First-principles data

amorphous SiO2 surface with an F coverage of 4.1 nm⁻², etch step (*O)2SiF2 + F(g) → (*O)SiF3 + *O• (F• breaking the Si-O back bond, from the Si side), initial first coordination shell of one Si: F at 1.56, 1.58 Å and O at 1.60, 1.61 Å, in-plane cell area 1.45 nm²; HSE06-D3(BJ)//r2SCAN+rVV10 with a CCSD(T) cluster correction (remark: not checked against measurements; one patch of a glass that a learned potential made; one site of one small amorphous model; the surface is metastable, as it has a lower form); energy of adsorption before the reaction step (negative if bound) 0.01 eV; ΔE from the separated reactants to the product -0.61 eV
Si(111), with one CH3 on each top Si atom, etch step (*Si)3Si(CH3) + HCl(g) → (*Si)2SiCl(CH3) + *SiH (HCl breaking the Si-Si back bond), 1.15 nm² cell; r2SCAN+rVV10 (remark: not checked against measurements); energy change on adsorption of the intact reactant (negative if bound) -0.15 eV; reaction energy ΔE_r (product relative to isolated reactants) 0.94 eV
Si0.5Ge0.5(100)-(2×1), with one H on each dimer atom, etch step (*Si)2(*SiH)GeH + Cl2(g) → (*Si)(*SiH)GeHCl + *SiCl (Cl2 breaking the Ge-Si back bond), Ge site, starting bonds (Å): H 1.54, Si 2.40, Si 2.41, Si 2.44, cell 1.22 nm²; rev-vdW-DF2//r2SCAN+rVV10 (remark: not checked against measurements; one random arrangement of the alloy); energy of adsorption before the reaction step (negative if bound) -0.33 eV; lowest reaction energy found among the sites, separated reactants to product -1.85 eV
Ge(111), with one Cl on each top Ge atom, etch step Cl2(g) → Cl (near the surface, with no covalent bond to it) + Cl (on its neighbour Ge), with the surface's Ge-Ge parted (the first reaction of Cl2 near the Ge-Ge back bond of (*Ge)3GeCl), 1.25 nm² cell; HSE06-D3(BJ)//r2SCAN+rVV10 (remark: not checked against measurements); energy of adsorption before the reaction step (negative if bound) -0.18 eV